First-principles data

Formula & Symmetry & System & Functional & Result \\
\hline
Mg-Ti-Ta compound MgTi$_2$Ta & Cmmm & at the lattice parameters of MgSc$_2$Ta & r²SCAN & mean distance to the nearest neighbour 2.917 Å; mean distance from the Ti site to its 12 nearest neighbours 3.159 Å \\
Cs$_2$NiBr$_5$ (cesium nickel bromide) & I4mm & - & MS1 & calculated band gap 0.7 eV \\
MgGaTlSe2Te2 & C2 & - & HISS & calculated smallest direct gap 1.422 eV \\
HfGeO4 & P-421m & - & HSE & calculated smallest direct gap 4.403 eV \\
LaGaSi & Pmmm & - & MACE-MPA-0 (machine-learned potential) & energy of formation -0.7 eV per atom \\
ordered Ge$_{0.5}$Si$_{0.5}$O$_2$ & Cmmm & pressure: 8 GPa & GGA-PBEsol & lowest optical phonon at the zone centre (negative if imaginary) 169.6 cm⁻¹; mean lattice thermal conductivity at 300 K 61.12 W/(m K); mean lattice thermal conductivity at 300 K with a single isotope of each element 64.75 W/(m K) \\
ordered W$_{0.5}$Mo$_{0.5}$Al & Pm & at the lattice parameters of WMoNi$_2$ & r²SCAN & resistivity at 300 K 12 μΩ cm \\
Mo-Pt compound MoPt$_3$ & I4/mmm & - & r²SCAN & energy of formation -0.3 eV per atom \\